pyrite-type tin dioxide (#205) by G0W0 from r²SCAN (with r²SCAN's spin-orbit coupling added) => calculated smallest direct gap from G0W0 with spin-orbit coupling 3.01 eV, calculated difference between the direct and fundamental band gaps (G0W0+SOC) 0.10 eV
chalcopyrite cadmium silicon arsenide by G0W0 from r²SCAN (with r²SCAN's spin-orbit coupling added) => calculated smallest direct gap from G0W0 with spin-orbit coupling 1.53 eV, calculated difference between the direct and fundamental band gaps (G0W0+SOC) 0.00 eV
ScAl(BO3)2 (R-3) by G0W0 from r²SCAN => calculated smallest direct gap from G0W0 with spin-orbit coupling 8.28 eV, calculated difference between the direct and fundamental band gaps (G0W0+SOC) 0.32 eV
4H-gallium nitride (#186) by G0W0 from r²SCAN (with r²SCAN's spin-orbit coupling added) => calculated smallest direct gap from G0W0 with spin-orbit coupling 3.38 eV, calculated difference between the direct and fundamental band gaps (G0W0+SOC) 0.00 eV
wurtzite AlP (P63mc) by G0W0 from r²SCAN => calculated smallest direct gap from G0W0 with spin-orbit coupling 3.61 eV, calculated difference between the direct and fundamental band gaps (G0W0+SOC) 0.58 eV
lead metaniobate (PbNb2O6) (#163) by G0W0 from r²SCAN (with r²SCAN's spin-orbit coupling added) => calculated smallest direct gap from G0W0 with spin-orbit coupling 4.29 eV, calculated difference between the direct and fundamental band gaps (G0W0+SOC) 0.21 eV
aluminum monoxycarbide (Al2CO) (#122) by G0W0 from r²SCAN => calculated smallest direct gap from G0W0 with spin-orbit coupling 3.83 eV, calculated difference between the direct and fundamental band gaps (G0W0+SOC) 0.45 eV
Sr4As2O (#139) by G0W0 from r²SCAN (with r²SCAN's spin-orbit coupling added) => calculated smallest direct gap from G0W0 with spin-orbit coupling 2.38 eV, calculated difference between the direct and fundamental band gaps (G0W0+SOC) 0.06 eV